First-principles data

| compound | space group | case | theory | remark | highest optical phonon frequency at Γ [1/cm] |
|---|---|---|---|---|---|
| In2PAs | P3m1 | +1.2% biaxial strain in the (0001) plane | DFT-r2SCAN | without LO-TO splitting | 323 |